DFT results

- Sc₅Sb₄Se(105) slab in #71: r2SCAN+rVV10 γ_surf 0.69 J/m^2
- ZnNi₃B₄O₁₀(102̄) slab in #1: r2SCAN+U γ_surf 0.58 J/m^2
- SrAl₄O₇ (strontium dialuminate) in #15, (100)-oriented surface: r2SCAN+rVV10 γ_surf 1.78 J/m^2
- LuGaO₃(213̄0) slab in #185: r2SCAN γ_surf 1.17 J/m^2